First-principles data

Within rev-vdW-DF2, an ordered monolayer of the thiol C6HF5S (R-SH → RS* + ½ H2, R = pentafluorophenyl) on bare Ni(111) (2.75 molecules per nm², 1 per cell) (remark: this kind of calculation missed its lab check; such tilts were far too large; a lower structure may have been missed) is found to have a tilt of the tails from the surface normal of 42 degrees.